* RuSi (space group Pm-3m), dissolved Zn, rich limits set by the pure elements or spontaneous vacancies, ignoring other compounds: RPBE on r2SCAN geometries (remark: the same calculation in r2SCAN missed its lab check; this route is in doubt) equilibrium activation energy Q for diffusion via Ru vacancies in the Ru-rich limit, measured from its lowest-energy site 6.89 eV, equilibrium activation energy Q for diffusion via Ru vacancies in the Si-rich limit, measured from its lowest-energy site 5.48 eV